Within PBEsol, Reuss's bound at 300 K, Zr$_{3}$Nb$_{6}$Ge$_{2}$C$_{7}$ in R$\bar{3}$m is found to have a PBEsol-calculated K$_{Reuss}$ at 300 K of 224.5 GPa.

Within PBEsol, Reuss's bound at 300 K, Ca$_{3}$Ag$_{3}$TlP$_{2}$ in P$\bar{6}$2m is found to have a PBEsol-calculated K$_{Reuss}$ at 300 K of 64 GPa.

YB2C in Pmma was studied in PBEsol, Reuss's bound at 300 K, where its PBEsol-calculated K$_{Reuss}$ at 300 K equals 157 GPa.

C15 HoAl$_{2}$ was studied in PBEsol, Reuss's bound at 300 K, where its PBEsol-calculated K$_{Reuss}$ at 300 K equals 83 GPa.

Mg$_{2}$Ni$_{3}$Si in R$\bar{3}$m was studied in PBEsol, Reuss's bound at 300 K, where its PBEsol-calculated K$_{Reuss}$ at 300 K equals 131.8 GPa.

Zr3B4C in R-3m was studied in PBEsol, Reuss's bound at 300 K, where its PBEsol-calculated K$_{Reuss}$ at 300 K equals 236.8 GPa.

Within PBEsol, Reuss's bound at 300 K, Nb$_{2}$MoSi$_{2}$ in P4/mbm is found to have a PBEsol-calculated K$_{Reuss}$ at 300 K of 210 GPa.

Within PBEsol, Reuss's bound at 300 K, GdCo$_{2}$RhB$_{2}$ in Cmmm is found to have a PBEsol-calculated K$_{Reuss}$ at 300 K of 215.9 GPa.

zinc-blende beryllium sulfide in F$\bar{4}$3m was studied in PBEsol, Reuss's bound at 300 K, where its PBEsol-calculated K$_{Reuss}$ at 300 K equals 93.5 GPa. In experiments on it, the bulk modulus is 105 GPa.

Within PBEsol, Reuss's bound at 300 K, Ac$_{4}$Rh$_{3}$ in I$\bar{4}$3d is found to have a PBEsol-calculated K$_{Reuss}$ at 300 K of 58.6 GPa.

Within PBEsol, Reuss's bound at 300 K, InMo3Te3 in P63/m is found to have a PBEsol-calculated K$_{Reuss}$ at 300 K of 30.1 GPa.

AgZn$_{5}$ in Cmmm was studied in PBEsol, Reuss's bound at 300 K, where its PBEsol-calculated K$_{Reuss}$ at 300 K equals 84 GPa.